PBE predicts that Bi substituting for Ti in HfZr2TiO8 (space group Pm) (1 in 4) has a lattice constant a of 5.578 Å, a lattice constant b of 3.436 Å, a lattice constant c of 6.577 Å, a mean distance from the doped site to its 7 nearest neighbours of 2.333 Å and a change in volume per atom of 3.818 %.